{"compound": "B2 PtAl", "space_group": "Pm-3m", "system": "+1.5% biaxial strain in the (001) plane, other dimensions held", "method": "PET-OMAD-S (machine-learned potential)", "energy relative to the unstrained cell [meV/atom]": 7.007, "mean in-plane stress, positive in tension [GPa]": 5.031}
{"compound": "Mg2Zn3O5", "space_group": "R3m", "system": "-1% (10-10) biaxial strain", "method": "GGA-PBEsol", "strain normal to the (10-10) plane [%]": 1.060}
{"compound": "EuNd2FeGe2", "space_group": "Pnma", "method": "PBE+U", "lattice constant a [Å]": 12.10, "lattice constant b [Å]": 4.297, "lattice constant c [Å]": 11.97}
{"compound": "CsCl-type PdIn", "system": "under uniaxial strain of -1% in the [110] direction", "method": "GGA-PBEsol", "density [g/cm³]": 10.79, "mean distance to the nearest neighbour [Å]": 2.798, "shortest distance from In to its first shell of neighbours [Å]": 2.798, "longest distance from In to its first shell of neighbours [Å]": 2.816, "mean transverse strain [%]": 0.376}